Simulation summary

BeZnS2 [I-42d, No. 122] by SG4 -> bulk modulus 88 GPa
delafossite AgAlO2 [R-3m] by DFT (PBEsol) -> bulk modulus 171 GPa
Al5NP4 [R3m] by DFT (PBEsol) -> bulk modulus 95 GPa
HfSe2IBr [C2, No. 5] by MACE-MPA-0+D3(BJ) (machine-learned potential) -> bulk modulus 25 GPa
RuCo8 [I4/mmm, No. 139] by DFT (PBEsol) -> bulk modulus 220 GPa
CuZn5 [R32, No. 155] by HISS -> bulk modulus 96 GPa
K3CdH5 [I4/mcm, No. 140] by DFT (PBEsol) -> bulk modulus 17 GPa
RbInSe [Cmcm, No. 63] by r2SCAN meta-GGA -> bulk modulus 25 GPa
In2Si2S3O3 [P1, No. 1] by DFT (PBEsol) -> bulk modulus 74 GPa
LiZnPtSn [F-43m, No. 216] by PET-OMAD-S (machine-learned potential) -> bulk modulus 106 GPa
Sc2GeS [R-3m] by PET-OMAD-S (machine-learned potential) -> bulk modulus 85 GPa
Ag2CdSiTe4 [I-42m, No. 121] by MACE-MPA-0 (machine-learned potential) -> bulk modulus 37 GPa